Calculated properties

Formula, System, Theory, Remark, N(EF) in cation plane 1 [per eV per cation], N(EF) in cation plane 2 [per eV per cation], N(EF) in cation plane 3 [per eV per cation], N(EF) in cation plane 4 [per eV per cation], N(EF) in cation plane 5 [per eV per cation], N(EF) in cation plane 6 [per eV per cation]
a shorted capacitor of wurtzite Al0.67Sc0.33N (0001) on W(110) and under Al(111), "8 cation planes thick, ordered alloy with zigzag chains of the rarer cation, bcc W and fcc Al strained to fit the film, abrupt single-domain model, polarized away from the top interface, planes counted from the interface that the polarization points away from", r2SCAN+rVV10, not checked against measurements; an electrode reconstructed, 0.027, 0.0030, 0.00042, 9.5e-05, 0.00024, 0.0013
wurtzite-phase Al₀.₆₇Sc₀.₃₃N(0001) layer between two tungsten (110) contacts held at the same potential, "8 cation planes thick, ordered alloy with zigzag chains of the rarer cation, bcc W strained to fit the film, abrupt single-domain model, polarized from bottom to top, with one N moved from the film's outermost layer into the electrode at the bottom interface, one per 83 Å², neutral cell, planes counted from the interface that the polarization points away from", r2SCAN+rVV10, not checked against measurements, 0.046, 0.0052, 0.00049, 7.9e-05, 0.00022, 0.0012
a shorted capacitor of tetragonal (P4mm) PbZr0.5Ti0.5O3 (001) between Ag(001) electrodes, "16 cation planes thick, ending in (Zr,Ti)O2 below and PbO above, ordered alloy, fcc Ag strained to fit the film, single domain, polarized away from the top interface, planes counted from the interface that the polarization points away from", r2SCAN+rVV10, not checked against measurements; an interface reacted, 0.046, 0.014, 0.0013, 0.00054, 4.9e-05, 2.3e-05
a shorted capacitor of wurtzite Al0.86Sc0.14N (0001) between N-ended WN(0001) electrodes, "8 cation planes thick, ordered alloy with zigzag chains of the rarer cation, NiAs-type WN strained to fit the film, abrupt single-domain model, planes counted from the interface that the polarization points away from", r2SCAN+rVV10, not checked against measurements; an electrode reconstructed, 0.0069, 0.015, 0.0018, 0.00028, 0.00014, 0.00024
"capacitor stack at 0 V (film: wurtzite ZnO (0001), both electrodes: Hf (0001))", "8 cation planes thick, hcp Hf strained to fit the film, single domain, planes counted from the interface that the polarization points away from", r2SCAN+rVV10, not checked against measurements; an interface reacted, 0.15, 0.0079, 0.00067, 4.1e-05, 6.9e-05, 0.00093
a shorted capacitor of polar (Pca21) Hf0.5Zr0.5O2 (001) between Ta-ended TaN(111) electrodes, "8 cation planes thick, ordered alloy, rock-salt TaN strained to fit the film, abrupt single-domain model, polarization counted from cubic fluorite, with 1/2 O removed for each outermost cation at its top interface, polarized toward the top interface, planes counted from the interface that the polarization points away from", r2SCAN+rVV10, not checked against measurements; an electrode reconstructed, 0.26, 0.015, 0.0018, 0.00023, 0.00038, 0.0043
short-circuited CoSi₂(001)/ZrO₂(001)/CoSi₂(001) capacitor with a ferroelectric Pca2_1 film and Co-terminated electrodes, "8 cation planes thick, fluorite-type CoSi2 strained to fit the film, abrupt single-domain model, polarization counted from cubic fluorite, polarized from bottom to top, with one O moved from the film's outermost layer into the electrode at the top interface, one per 53 Å², neutral cell, planes counted from the interface that the polarization points away from", r2SCAN+rVV10, not checked against measurements, 0.043, 0.0029, 0.00024, 2e-05, 5.9e-05, 0.00068
short-circuited Ir(001)/PbTiO₃(001)/Ir(001) capacitor with a tetragonal P4mm film, "16 cation planes thick, ending in TiO2 below and PbO above, fcc Ir strained to fit the film, abrupt single-domain model, polarized away from the top interface, planes counted from the interface that the polarization points away from", r2SCAN+rVV10, not checked against measurements, 0.19, 0.059, 0.0066, 0.0021, 0.00030, 0.00013
ferroelectric o-phase (Pca21) Hf₀.₅Zr₀.₅O₂ (111) layer between two grounded Ru (0001) contacts, "6 cation planes thick, ordered alloy, hcp Ru strained to fit the film, abrupt single-domain model, polarization counted from cubic fluorite, with Hf in place of all the outermost cations at its top interface, polarized away from the top interface, planes counted from the interface that the polarization points away from", r2SCAN+rVV10, not checked against measurements, 0.12, 0.0055, 0.00028, 0.00036, 0.0065, 0.13